{"formula": "tetragonal Pt5Fe", "sg": "P4/mmm", "case": "(110) face, film thickness 3.9 Å", "xc": "HSE06 hybrid DFT", "remark": "doubtful", "workfunction [eV]": 5.54}
{"formula": "Sc4FeCo3", "sg": "I4/mmm", "case": "(100) surface, 10.8 Å film", "xc": "r2SCAN meta-GGA", "workfunction [eV]": 3.96}